Calculated properties

According to sX-LDA, a neutral sulfur vacancy defect (v_{S}) (4-fold site) in Cd3S2Se2Zn [Amm2, orthorhombic] (32-atom simulation cell) has a calculated largest energy gap near the Fermi level of 1.065 eV and a calculated energy gap between occupied and unoccupied states of 1.065 eV.
At the MGGAC level, Cs2GeSeTe [P21/m] shows a conduction-band effective mass of 0.36 m_0.
According to TM, the (001) surface plane of barium titanium oxide (BaTiO3) [C2/c, monoclinic] (5.9 Å slab) (remark: doubtful: it includes the strain energy of another functional's geometry) has a surface formation energy of 0.61 J m-2.
According to DFT-HSE06, As2Cu2Y(11-20) surface [P-3m1, trigonal] (6.0 Å slab) has a work function φ of 4.53 eV.
According to DFT-PBEsol, Au3La [P63/mmc, hexagonal] has a volume of 21.6 Å³ per atom.
According to MACE-MPA-0 (machine-learned potential), ordered Fe5Sn0.5Si0.5 [C2/m, monoclinic] has an isotropic shear modulus μ (Hill approximation) of 75.69 GPa, a Hill-averaged Young's modulus of 198.1 GPa, a highest phonon frequency at q = 0 for the cell used in the calculation of 310.4 cm-1, a mixing energy relative to Fe5Sn and Fe5Si in the Cmmm structure of 26.77 meV/atom, a Poisson's ratio (Voigt–Reuss–Hill average) of 0.309 and an aggregate compressional wave velocity VP of 5.875 km/s.
According to DFT-HSE06, chlorine at the tellurium position (Cl_{Te}) in Sc7Te [Cmcm, orthorhombic] (substituted fraction x = 1/4) (remark: doubtful: it includes the strain energy of another functional's geometry) has a ΔE_sub of 0.64 eV.
According to DFT-r2SCAN, the (110) surface of InSnBi [F-43m] (10.3 Å film) has an average nearest-neighbor distance of 3.125 Å, a distance between the top and bottom atomic planes of the slab of 7.811 Å and a smallest interatomic separation of 3.084 Å.
According to r2SCAN-L, a neutral P vacancy (site 3 of 4) in Au4InP10 [R3m] (30-atom cell, from the pure elements) (remark: doubtful: it includes the strain energy of another functional's geometry) has a ΔEf of 0.97 eV.
According to HSE06@PBE, CLaO [C2/m, monoclinic] has a calculated Eg (direct) of 4.684 eV.
At the SevenNet-0 (machine-learned potential) level, Ga5PAs3Sb [Imm2] shows an isotropic shear modulus μ (Hill approximation) of 23.64 GPa, a Hill-averaged Young's modulus of 62.24 GPa, a Poisson's ratio (Voigt–Reuss–Hill average) of 0.317, an empirical Vickers hardness estimate of 3.569 GPa, an aggregate compressional wave velocity VP of 4.201 km/s and an aggregate shear-wave velocity VS of 2.176 km/s.
According to DFT-r2SCAN, Mg4NiAu2 [R-3m] has a unit-cell parameter a of 4.476 Å, a c-axis length of 21.77 Å, a mass density of 7.253 g cm⁻³, an average nearest-neighbor distance of 2.714 Å and a smallest interatomic separation of 2.690 Å.